Calculated properties

r2SCAN and r2SCAN+rVV10 run on tetragonal La5InSe8 (I-4, no. 82) (remark: signs depend on the cell's orientation) finished: ions' part of the Pockels coefficient (r63) = -0.19 pm/V, ions' part of the Pockels coefficient (r41) = 0.14 pm/V, ions' part of the Pockels coefficient (r51) = -0.28 pm/V, ions' part of the Pockels coefficient (r13) = 0.27 pm/V
r2SCAN run on Ba4ZrRu3O12 (R-3m) (remark: without LO-TO splitting) finished: highest zone-center phonon = 800 cm-1
r2SCAN run on eta-AuSn4 (Ccce, no. 68), Au 4f core level, reference: gold, in space group 225 finished: binding energy from the Fermi level = 85.07 eV, binding energy shift = 1.07 eV, initial state part of the shift = 1.17 eV, screening part of the shift = -0.09 eV
r2SCAN and r2SCAN+rVV10 run on hexagonal K2Pb3(CO3)3F2 (P6_3/mmc, no. 194) finished: electronic permittivity = 3.38, ionic permittivity = 21.5, refractive index = 1.84, birefringence = 0.225, reflectance below the gap = 0.087, electronic polarisability = 29.2 Å³ per formula unit
HSE06 + SOC run on WMo2Se2S4 (P3m1) finished: undoped Seebeck coefficient with scattering by density of states (600 K) = -470 μV/K, undoped Seebeck coefficient with scattering by density of states (900 K) = -372 μV/K
r2SCAN+U run on orthorhombic Ni3V2O8 (Cmce, no. 64), T = 300 K finished: cubic forces at classical thermal displacements percent of harmonic = 15, four phonon percent of heat carrying phonons scattering = 3, tunnelling percent of conductivity = 4
r2SCAN+rVV10 and r2SCAN run on spinel Lu2CdSe4 finished: mean longitudinal polar phonon = 24 meV
r2SCAN run on monoclinic Pb3ZrTi2O9 (Cm, no. 8) (remark: signs depend on the cell's orientation) finished: Pockels coefficient (r13) = -27.9 pm/V, Pockels coefficient (r62) = -23.1 pm/V, Pockels coefficient (r33) = 20.1 pm/V, Pockels coefficient (r53) = -17.5 pm/V, Pockels coefficient (r11) = -17.4 pm/V, Pockels coefficient (r42) = 12.9 pm/V